First-principles data

Calculations on the Zn interstitial in gallium(III) antimonide-I with DFT-HSE06 (remark: a lower state may be missing; this method missed its lab check) yield a highest stable charge of 1 e and a lowest stable charge of 0.00 e.
With ωB97M(2)//PBE0-D3(BJ), we obtain for the gas-phase reaction SiH3(NiPr2) + NH3 → SiH2(NH2)(NiPr2) + H2 (remark: not checked against measurements; the barrier from the reactants' complex may be much higher) an activation enthalpy at 298 K (one step, from separated reactants) of 157.6 kJ/mol.
With r²SCAN ΔSCF, we obtain for a random atom in amorphous InGaZnO4 (defect-free) (remark: not checked against measurements; a learned potential made the glass) a core-level Ga 2p binding-energy shift (relative to its element's mean in the defect-free film, mean over 16 sites) of 0.06 eV, a core-level Ga 2p binding-energy shift (relative to its element's mean in the defect-free film, lowest of 16 sites) of -0.27 eV, a core-level Ga 2p binding-energy shift (relative to its element's mean in the defect-free film, highest of 16 sites) of 0.65 eV, a scatter (1σ) of the core-level Ga 2p binding-energy shift (over 16 sites) of 0.25 eV, a core-level Ga 2p binding-energy shift (relative to its element's mean in the defect-free film, mean over the 8 sites where it's bonded to 4 O) of 0.08 eV and a core-level Ga 2p binding-energy shift (relative to its element's mean in the defect-free film, mean over the 7 sites where it's bonded to 5 O) of 0.02 eV.
With r²SCAN+rVV10, we obtain for RuO4 adsorbed on a full inhibitor layer of 1,2,4-triazole (bound by triazole + OH* → C2H2N3* + H2O; 3.4 per nm²), less one molecule per cell, on amorphous SiO2 with 4.1 OH per nm² (1.45 nm² cell) (remark: one patch of a glass that a learned potential made; the slab has a lower form) a shortest distance from the molecule's O to an inhibitor's H of 2.18 Å, a height of the precursor's Ru above the undisturbed layer's top heavy atom of -1.6 Å and a net Bader charge of the adsorbed molecule of -0.05 e.